First-principles data

Within hybrid DFT (HSE06), the complex formed by a F interstitial and an Al atom occupying a Hf lattice site in monoclinic HfO2 (space group P21/c) (remark: Al_Hf–F_i(0) can rearrange into a lower defect; Al_Hf–F_i can rearrange into a lower defect) is found to have a defect magnetic moment μ in the q = 0 state of 0 μB.
Within hybrid DFT (HSE06), the complex formed by a Li atom occupying a Ga lattice site and a Li atom occupying a Ga lattice site in wurtzite GaN (remark: the host may rearrange around Li_Ga–Li_Ga(-1)) is found to have a defect magnetic moment μ in the q = -1 state of 1 μB.